compound; symmetry; method; result
Sr2ZrNbO6; C2/m; G₀W₀@r²SCAN; "reduction in band dispersion at EF by G₀W₀ corrections to r²SCAN 11 %; occupied quasiparticle bandwidth from one-shot GW on r2SCAN 0.57 eV; Z(EF) from r2SCAN-based G0W0 0.57"
hexagonal ScW2C3; P6_3/mmc; PBEsol; net magnetization 0.0 μB per atom